| compound | method | remark | (+1/0) CTL above the VBM [eV] | (+1/0) CTL below the CBM [eV] | position of the +1/0 defect transition level relative to E_vac [eV] | (0/−1) CTL above the VBM [eV] | (0/−1) CTL below the CBM [eV] | position of the 0/-1 defect transition level relative to E_vac [eV] |
|---|---|---|---|---|---|---|---|---|
| in-layer C interstitial defect in free-standing ML 1T-PtSe₂ | r2SCAN+rVV10 | the same atoms are lower as another defect; such values missed their lab check | 0.34 | 1.23 | -5.61 | 1.37 | 0.20 | -4.58 |